Formula, Space group, Theory, Magnitude of the longitudinal piezoelectric coefficient d33 along c [pC/N]
Ba1 Mg1 S2, Cmc2₁, "r2SCAN+rVV10, for one domain at 0 K", 17.5
Ag1 As1 Cl6 Na2, R3, "r2SCAN+rVV10, for one domain at 0 K", 4.1
SrSnP2Se6, P21, "r2SCAN+rVV10, for one domain at 0 K", 0.0
As3 Mg4 Na1 O12, I-42d, "r2SCAN, for one domain at 0 K", 0.0
wurtzite ZnSe, P63mc, "LDA, for one domain at 0 K", 0.7
Ba3 Ce2 O7, Cmc2₁, "r2SCAN, for one domain at 0 K", 4.8
Bi1 O8 V2 Y1, I-4, "r2SCAN, for one domain at 0 K", 0.0
F1 Na1 O2 Se1, Cc, "r2SCAN, for one domain at 0 K", 4.1
Li3 S4 V1, P-43m, "r2SCAN, for one domain at 0 K", 0.0
Ba2 O8 Si2 Ti1, P4bm, "r2SCAN, for one domain at 0 K", 7.5
Br3 Li2 Na1, Cc, "r2SCAN, for one domain at 0 K", 12.8
Ba2 Br6 Ge1, P31m, "r2SCAN+rVV10, for one domain at 0 K", 0.9
N1 Na1 O3, Cc, "r2SCAN, for one domain at 0 K", 7.2
Ag1 I1, F-43m, "r2SCAN, for one domain at 0 K", 0.0
Ag1 Cl2 Li1, Pmn2₁, "r2SCAN, for one domain at 0 K", 64.7
ferroelectric perovskite CdTiO₃, Pna2₁, "r2SCAN, for one domain at 0 K", 49.6